{"compound": "LiVSe2", "space_group": "P63/mmc", "method": "r2SCAN", "computed E_g [eV]": 0.43}